DFT results

We ran DFT-LDA on Se (P3121) (at 1 GPa) (remark: doubtful: it includes the strain energy of another functional's geometry) and found that its enthalpy relative to the P3221 structure is 0.08 meV/atom.
We ran WC on wurtzite HgTe (P63mc) (at 0.5 GPa) and found that its enthalpy relative to the P3221 structure is 21.87 meV/atom.